gas-phase electron-impact dissociative ionization OsO3 + e⁻ → O⁺ + OsO2 + 2e⁻ by PBE0-D3(BJ)//ωB97X-D3(BJ) (remark: not checked against measurements) => thermochemical threshold energy at 0 K 19.83 eV
a-HfO2 (initially 6.7 OH/nm²) with 1.7 OH/nm² replaced by F, 1.20 nm² cell by HSE06//r2SCAN+rVV10 (remark: one patch of a glass that a learned potential made) => highest occupied level of the slab (relative to vacuum) -6.85 eV, lowest unoccupied level of the slab (relative to vacuum) -1.47 eV